## gallium nitride, complex formed by a N interstitial and Al incorporated on the Ga sublattice, in the q = +3 charge state
r²SCAN results
Bader charge on a single N atom at 1.0 Å from the defect centre: -0.24 e
mean Bader charge per atom for 3 N atoms lying 2.0 Å from the defect center: -1.76 e
Bader charge on a single N atom at 2.1 Å from the defect centre: -0.25 e
Bader charge on a single N atom at 3.2 Å from the defect centre: -1.76 e
mean Bader charge per atom for 3 Ga atoms lying 3.2 Å from the defect center: 1.64 e
mean Bader charge per atom for 3 Ga atoms lying 3.4 Å from the defect center: 1.61 e

## W(110)/monoclinic HfO2(010)/W(110) stack, added N atom (bonded to 3 W at 2.10 to 2.19 Å and 2 Hf at 2.13 to 2.39 Å; 1.5 Å outside the electrode's outer plane) at N on O's site (1.5 Å outside the electrode's outer plane) in a stack
r²SCAN results
remark: one small model of the interface; atoms move off their sites
ground-state atoms-in-molecules (AIM) charge on N: -1.69 e